- hexagonal La2O2S, -2.4% [0001] uniaxial strain: HSE06@PBE calculated bandgap 4.49 eV
- Cl4PtRb2 (P4/mmm), with the lattice vectors of Cs2PtCl4: HSE06@PBE calculated bandgap 3.60 eV
- N2ScY (P3m1): MS2 calculated bandgap 1.31 eV
- AuCs2CuO2 (C2/m): PBE+U+D4 calculated bandgap 1.65 eV
- MgGa2C2 (P-6m2): DFT (PBEsol) calculated bandgap 0.00 eV
- Pb3S2Se (P-3m1), +0.75% [11-20] uniaxial strain: WC (remark: doubtful: the gap is so narrow that the bands may be crossed or inverted) calculated bandgap 0.14 eV
- AlAs6In5 (Cm), +3% [100] uniaxial strain: HSE06+D3(BJ) calculated bandgap 0.52 eV
- GeO4Ti (Cmmm), under 5 GPa: GW (G0W0 from PBE) calculated bandgap 2.96 eV
- PbSe (Fm-3m), with the lattice vectors of PbS: PW91 (remark: doubtful: so small a gap may close between the k-points) calculated bandgap 0.08 eV [expt.: unstrained PbSe (NaCl type, Fm-3m): band gap = 0.26 eV (at L)]
- Cu2InO4Sc (P2/m): LDA+U calculated bandgap 1.60 eV
- HIKLi (P4mm): HSE06@PBE calculated bandgap 4.75 eV
- ordered InTe0.5Se0.25S0.25 (P3m1), +1% [11-20] uniaxial strain, lateral dimensions fixed: hybrid DFT (HSE06) (remark: doubtful: the step to a band edge, which was taken from another method's bands, may not hold here) calculated bandgap 0.43 eV
- CaO3Pt (Cmcm), under 4 GPa: HSE06@PBE calculated bandgap 2.99 eV
- ordered In0.5Ga0.5S, freestanding sheet: hybrid DFT (HSE06) calculated bandgap 2.74 eV
- CoMgO2 (R-3m), under 2 GPa: DFT (PBEsol) calculated bandgap 0.00 eV
- ordered Sn0.75Si0.25O2 (C2/m): DFT (PBEsol) calculated bandgap 1.27 eV